DFT results

| formula | symmetry | case | method | remark | result |
|---|---|---|---|---|---|
| RaGa2H6 | R3m | - | r2SCAN+D3(BJ) | - | lowest optical phonon frequency at Γ (imaginary shown as negative) -262.0 cm^-1 |
| Al$_2$Ni$_3$Co | P2/m, #10 | - | AM05 | - | magnetic moment 0.28 Bohr magnetons per atom |
| Pb4Ge3Sn | P3m1 | - | DFT-LDA | without LO-TO splitting | ω$_{max}$(Γ) 211 cm^-1 |
| CsHS$_3$ | P2$_1$, #4 | - | GGA-PBEsol | - | lowest optical phonon frequency at Γ (imaginary shown as negative) 20.37 cm^-1; ⟨ε$_∞$⟩ 3.893; long-wavelength index of refraction (isotropic average) 1.973 |
| B1 barium telluride | - | - | r²SCAN | - | calculated VBM–CBM gap 2.00 eV |
| Nb$_2$Ba$_2$O$_7$ | C2/m, #12 | +3% strain along [010], no Poisson relaxation | mBEEF | - | ΔE vs. the undeformed cell 3.093 meV per atom; uniaxial stress (tension positive) 1.995 GPa |
| 3R-indium monoselenide | - | [1$\bar{1}$00] axis strained uniaxially by +1.5% | PET-OMAD-S+D3(BJ) (machine-learned potential) | - | V/N 27.5 A^3/atom |
| ordered Na$_2$AgBr$_{2.5}$Cl$_{0.5}$ | Cmmm, #65 | - | PET-OMat-S+D3(BJ) (machine-learned potential) | - | heat of formation -1.40 eV atom⁻¹ |